1. hexagonal VMoN$_2$ in P6$_3$/mmc, hexagonal: r²SCAN (remark: The state that began with all its spins parallel has lost its moments, and lies 107 meV per spin above this order in r2SCAN, which is far less than parallel spins do in the model. So its spins don't follow the model, and none of these values can be relied on) T$_{CW}$ -1610 K
2. tetragonal Cu$_4$NiS$_4$ in I$\bar{4}$2m, tetragonal: r²SCAN T$_{CW}$ -41 K
3. rhombohedral Rb$_2$Os$_3$TaO$_{12}$ in R$\bar{3}$m, rhombohedral: r²SCAN (remark: With all its spins parallel, the crystal lies 36 meV per spin above this order in r2SCAN, which is far more than in the model. So its spins don't follow the model, and none of these values can be relied on) T$_{CW}$ -44 K
4. monoclinic Y$_8$Zn$_2$Ga in C2/m, monoclinic: r²SCAN T$_{CW}$ 30 K
5. monoclinic Co$_3$Te$_4$ in C2/m, monoclinic: r²SCAN T$_{CW}$ 5.7 K
6. orthorhombic NbVIrPt in Pmmm, orthorhombic: r²SCAN T$_{CW}$ -291 K
7. orthorhombic HfTi$_5$Pd$_6$ in Cmmm, orthorhombic: r²SCAN T$_{CW}$ 203 K
8. trigonal SrInIrO$_6$ in P$\bar{3}$1c, trigonal: r²SCAN T$_{CW}$ 99 K
9. orthorhombic ScMoMn in Imma, orthorhombic: r²SCAN T$_{CW}$ -630 K
10. orthorhombic Zr$_4$MnN$_2$ in Cmcm, orthorhombic: r²SCAN T$_{CW}$ -178 K
11. V2Pt in Fmmm: r²SCAN (remark: The state that began with all its spins parallel has moments of quite other sizes, and lies 0.67 meV per spin above this order in r2SCAN, which is far less than in the model. So its spins don't follow the model, and none of these values can be relied on) T$_{CW}$ -217 K
12. hexagonal Zr$_3$Co$_2$NiAl$_3$ in P$\bar{6}$2m, hexagonal: r²SCAN T$_{CW}$ 80 K, lowest magnon velocity 86 km/s
13. tetragonal V$_3$Al in P4/mmm, tetragonal: r²SCAN (remark: The state that began with all its spins parallel has lost its moments, and lies 89 meV per spin above this order in r2SCAN, which is far less than parallel spins do in the model. So its spins don't follow the model, and none of these values can be relied on) T$_{CW}$ -848 K
14. hexagonal Ti$_3$Te$_4$ in P6$_3$/m, hexagonal: r²SCAN T$_{CW}$ -32 K
15. monoclinic La$_2$CoGe in P2$_1$/m, monoclinic: r²SCAN T$_{CW}$ 247 K
16. Sr2YFe2GaO7 in Cc: r²SCAN T$_{CW}$ -220 K